First-principles data

DFT (r2SCAN) run on BiCa (P6₃/mmc, #194), (0001)-plane biaxial strain: +1.6% finished: cell parameter a = 4.974 Å, c-axis length = 6.680 Å, density ρ = 5.779 g cm⁻³, average nearest-neighbour interatomic distance = 3.322 Å, minimum distance from Ca to its nearest neighbors = 3.322 Å, d_max from Ca to its first coordination shell = 3.322 Å
hybrid DFT (HSE06) run on Ga₂Y (Cmcm, #63) finished: computed electronic band gap = 0.00 eV; vs measured: Ga2Y (C32, P6/mmm): band gap 0 eV (a metal, no gap)
hybrid DFT (HSE06) run on Ca₃F₈Pb (Pm3̄m, #221) finished: ΔE_f = -3.64 eV/atom
r2SCAN+SOC run on ClS₂ScSr (C2/m, #12) finished: hole eff. mass (directional harmonic avg.) = 0.801 m0
vdW-DF3-opt2 run on AlCu₂LaMg (I4̄m2, #119) finished: density of states N(E) averaged over approximately E_F ± 0.2 eV = 0.814 states/eV per atom
DFT (r2SCAN) run on O₆PbRuSc₂ (R3, #146) finished: average volume per atom = 12.7 Å3/atom
DFT (PBEsol) run on Sb₃Sn (Pmm2, #25) finished: density of states N(E) averaged over approximately E_F ± 0.4 eV = 0.511 states/eV per atom
SevenNet-0 (machine-learned potential) run on Zr2TiC (P-6m2) finished: ΔE_f = -0.44 eV/atom
DFT (PBEsol) run on Al₃CoTi₂ (R3̄m, #166), in the Ti₂AgAl₃ lattice finished: lowest ω_opt(Γ) (< 0 if imaginary) = 86.41 cm⁻¹
DFT (r2SCAN) run on CrFeMn₂Ti₂ (C2/m, #12) (remark: doubtful) finished: density of states N(E) averaged over approximately E_F ± 0.2 eV = 0.673 states/eV per atom, spin polarization near E_F = 9.84 %, largest local spin magnetic moment μ_spin = 2.524 μB
hybrid DFT (HSE06) run on Mo₂N₂TiV (Imm2, #44) finished: ΔE_f = -0.76 eV/atom
r2SCANh+SOC run on Ag₂BaSSiTe₃ (Cm, #8) finished: average volume per atom = 30.3 Å3/atom